We ran r2SCAN+SOC on Ca$_{6}$AuSb$_{2}$ (10$\bar{1}$0) (P$\bar{6}$2m, hexagonal) (14.2 Å thick film) (remark: doubtful: it includes the strain energy of another functional's geometry) and found that its surface energy γ is 0.57 J/m^2.
We ran PBEsol on Ga at the Zn position (next to 1 Se and 3 Te) in HgZn$_{3}$SeTe$_{3}$ (Amm2, orthorhombic) (on 1 of 12 sublattice sites) and found that its calculated HOMO-LUMO gap is 0.000 eV.
We ran LDA on RbKSe$_{5}$ (Cm, monoclinic) and found that its m$_{e}$* is 0.55 m_0.
We ran PET-MAD-S 1.6+D3(BJ) (machine-learned potential) on NbS$_{2}$F$_{2}$ (P$\bar{1}$, triclinic) and found that its formation enthalpy is -2.11 eV atom⁻¹.
We ran vdW-DF2 on a neutral La interstitial in La8Ir3Te4Se (R-3m) (32-atom cell, from the pure elements) (remark: doubtful: it includes the strain energy of another functional's geometry) and found that its formation enthalpy is 4.73 eV.
We ran PBEsol on Tl at the In position (next to 4 In and 2 Se) in diindium selenide (C2/m, monoclinic) (on 1 of 16 sublattice sites) and found that its substitution energy E$_{sub}$ is -0.04 eV.
When neutral antisite Zr on the Ti sublattice (site 1 of 4) in ZrTi$_{4}$NbN$_{6}$ (P3m1, trigonal) (48-atom simulation cell, with respect to the elemental phases) is calculated with HSE06 (remark: doubtful: it includes the strain energy of another functional's geometry), the formation enthalpy is -0.06 eV.
When Zn$_{2}$AlIn$_{3}$Si$_{2}$N$_{8}$ (C2, monoclinic) is calculated with DD-r2SCANH, the calculated band gap is 3.05 eV.
When TiMoAl$_{2}$ (010) (Imm2, orthorhombic) (10.5 Å thick film) is calculated with r2SCAN, the mean nearest-neighbour (NN) spacing is 2.668 Å, the height difference between the highest and lowest nuclei in the film is 8.611 Å and the minimum atomic pair distance r$_{min}$ is 2.583 Å.
When cadmium(II) selenide (001) (P4$_{2}$/mnm, tetragonal) (4.3 Å thick film) is calculated with HSE06, the calculated smallest valence-to-conduction band gap at the same k-point is 3.260 eV. Measurements on bulk CdSe (P63mc) find a band gap of 1.7 eV (bulk).
We ran DD-r2SCANH on Se at the Br position in TlBr$_{2}$I (C2/m, monoclinic) (on 1 of 16 sublattice sites) and found that its net magnetic moment of the simulation cell (spin only) is 1 μB and its largest atomic spin magnetic moment is 0.463 μB.
We ran MS-B86bl on ZrVAg (101) (P4/nmm, tetragonal) (11.8 Å thick film) (remark: doubtful: it includes the strain energy of another functional's geometry) and found that its surface energy γ is 1.72 J/m^2.
We ran r2SCAN on a neutral Ni vacancy in Ta3Ni (Pm-3n) (32-atom cell, Ni-rich) and found that its formation enthalpy is 3.82 eV.
We ran PBEsol on a (010) film of Zr2PtGe (about 8 Å thick (on the ordered crystal's own axes), with Pd for the outermost Pt) and found that its average DOS within approximately ±0.2 eV of the Fermi level is 0.825 states/eV per atom.
We ran r2SCAN on 6R-calcium disilicide (11$\bar{2}$0) (5.8 Å thick film) and found that its WF is 3.67 eV.
When GaAl$_{2}$AsSb$_{2}$ (010) (Cm, monoclinic) (8.5 Å thick film) is calculated with N12, the ionization potential is 4.58 eV.
When Sn substituting for Ga in a sheet of Ni3GaTe2 (11.1% Sn) is calculated with PBEsol, the average DOS within approximately ±0.4 eV of the Fermi level is 0.612 states/eV per atom.
We ran PBEsol on Lu$_{2}$MoO$_{6}$ (101) (I$\bar{4}$2m, tetragonal) (11.6 Å thick film) and found that its ionization potential is 6.46 eV.
We ran LDA on W substituting for Ta in D022 TaAl3 (I4/mmm) (1 in 9) and found that its average DOS within approximately ±0.4 eV of the Fermi level is 0.217 states/eV per atom.
We ran r2SCAN+rVV10 on Sc3Pd2Ni (P-3m1) and found that its calculated band gap is 0.00 eV.
We ran LDA on TiNi3 (P63/mmc) and found that its average DOS within approximately ±0.4 eV of the Fermi level is 0.408 states/eV per atom.
We ran r2SCAN on La6AgAu3 (Amm2) and found that its compression modulus is 39 GPa.
We ran vdW-DF2 on Sc3Cu3Se4S2 (Cm) and found that its volume per atom is 22.1 Å3/atom.
We ran PBEsol+DMFT on Mg at the Ag position (next to 9 Ag and 3 Ru) in RuCoAg$_{2}$ (P$\bar{3}$m1, trigonal) (25% Mg substitution) and found that its maximum dynamically screened moment of a d shell in the paramagnetic state is 1.249 μB and its largest instantaneous d-shell magnetic moment is 1.796 μB.